With r2SCAN+rVV10, we obtain for the etch reaction LaCl3(s) + 3 Hhfac(g) → La(hfac)3(g) + 3 HCl(g) of LaCl₃ (bulk) (P63/m) an overall reaction energy per atom removed of 2.16 eV.
With rev-vdW-DF2//r2SCAN+rVV10, we obtain for the reaction La* + 3 F* + 2 HNMe2(g) → La vacancy + LaF(NMe2)2(g) + 2 HF(g) at a top La atom (originally bonded to 9 F) on LaF3(0001) (1.33 nm² cell) (remark: r2SCAN+rVV10 missed its lab check on which materials etch) an overall reaction energy per atom removed of 8.27 eV.
With rev-vdW-DF2//r2SCAN+rVV10, we obtain for the reaction Al* + 3 F* + 2 NH3(g) → Al vacancy + AlF3(NH3)2(g) at a top Al atom (originally bonded to 3 O and 3 F) on fluorinated (0001)-oriented alpha-phase Al₂O₃, fluorine areal density 15.3×10¹⁴ cm⁻² (1.37 nm² surface cell) (remark: not checked against measurements) an overall reaction energy per atom removed of 1.46 eV.
With r2SCAN+rVV10, we obtain for the reaction Zn* + 2 F* + Zn(C2H5)2(g) → Zn vacancy + 2 ZnF(C2H5)(g) at a top Zn atom (originally bonded to 5 F) on ZnF2(110) (1.65 nm² cell) (remark: this method missed its lab check on which materials etch) an overall reaction energy per atom removed of 3.42 eV.